Calculated properties

r2SCAN+rVV10 run on ZrSe₂/MoTeS bilayer finished: binding energy Eb = 15.7 meV Å⁻², separation between the two sheets = 3.35 angstrom, interlayer dipole step = -0.00260 eV
r2SCAN+rVV10 run on MgCl2 on PdSe2 finished: binding energy Eb = 9.97 meV Å⁻², separation between the two sheets = 3.42 angstrom, interlayer dipole step = -0.102 eV